First-principles data

## orthorhombic La₂Cu₄As₂P (No. 20)
PET-OMat-S (machine-learned potential) results
heat of formation: -0.63 eV per atom

## orthorhombic BaInP (No. 62)
DFT (PBEsol) results
heat of formation: -0.79 eV per atom

## trigonal Mg₆Ir₂Ag (No. 164)
r2SCAN-L results
remark: doubtful: it includes the strain energy of another functional's geometry
heat of formation: -0.29 eV per atom

## tetragonal Cu₂AgInTiSe₄ (No. 111)
rMS-RPBEl results
heat of formation: -0.40 eV per atom

## monoclinic Zr₅SeS₃ (No. 8)
DFT (PBEsol) results
heat of formation: -1.37 eV per atom

## hexagonal LiBa₂CuP₂ (No. 187)
WC results
remark: doubtful: it includes the strain energy of another functional's geometry
heat of formation: -0.89 eV per atom

## SrPdP (P63/mmc)
r2SCAN+SOC results
remark: doubtful: it includes the strain energy of another functional's geometry
heat of formation: -1.12 eV per atom

## Mg5La2Sc (I4/mmm)
DFT (r2SCAN) results
heat of formation: -0.07 eV per atom

## rhombohedral AcCuF₆ (No. 166)
DFT (PBEsol) results
heat of formation: -2.78 eV per atom

## tetragonal Ir₃RhAl₄ (No. 139)
hybrid DFT (HSE06) results
remark: doubtful: it includes the strain energy of another functional's geometry
heat of formation: -1.21 eV per atom

## monoclinic Cd₃O₂S (No. 9)
r2SCAN+rVV10 results
remark: doubtful: it includes the strain energy of another functional's geometry
heat of formation: -1.04 eV per atom

## orthorhombic Ta₅Ge (No. 65)
DFT (PBEsol) results
heat of formation: -0.11 eV per atom